Calculated properties

Within r²SCAN+rVV10, orthorhombic HgAuAgP₂ in Cmcm is found to have a mass per unit volume of 8.96 g cm⁻³ and a cohesive energy Ec of 3.05 eV atom⁻¹. tetragonal MoRb₂F₅ in P4/mmm was studied in r2SCAN meta-GGA, where its mass per unit volume equals 3.70 g cm⁻³, its energy above the lowest-energy combination of other phases equals 38 meV/atom and its cohesive energy Ec equals 4.28 eV atom⁻¹.